Calculated properties

## free-standing (010) slab of monoclinic (P21/c) HfO₂ with 6 cation layers, 26 Å² surface cell, 1 HF added to each of the top and bottom faces
r2SCAN+rVV10 results
remark: not checked against measurements
effective CN in cation plane 1, numbered from the surface inward and averaged over both faces: 6.2
effective CN in cation plane 2, numbered from the surface inward and averaged over both faces: 6.7
effective CN in cation plane 3, numbered from the surface inward and averaged over both faces: 6.8

## a free-standing (011) film of 6 cation layers cut from polar orthorhombic (Pca21) Hf0.5Zr0.5O2, polar axis c, Hf and Zr in alternate planes, with 3 H2O taken up on each face and 1 × (H⁺ taken off on the positive face and H⁺ added on the negative face) per 37 Å² cell
r2SCAN+rVV10 results
remark: not checked against measurements
effective coordination number (ECN) in cation layer 1, counting from the positively polarised face: 6.4
effective coordination number (ECN) in cation layer 2, counting from the positively polarised face: 6.9
effective coordination number (ECN) in cation layer 3, counting from the positively polarised face: 6.8
effective coordination number (ECN) in cation layer 4, counting from the positively polarised face: 6.7
effective coordination number (ECN) in cation layer 5, counting from the positively polarised face: 6.7
effective coordination number (ECN) in cation layer 6, counting from the positively polarised face: 6.3